Simulation summary

When AuBa2P (space group R3m, No. 160) is calculated with DFT-r2SCAN, the length of lattice vector a is 4.628 Å, the lattice constant c is 23.79 Å, the volumetric mass density is 5.673 g/cc and the mean nearest-neighbour distance is 3.250 Å.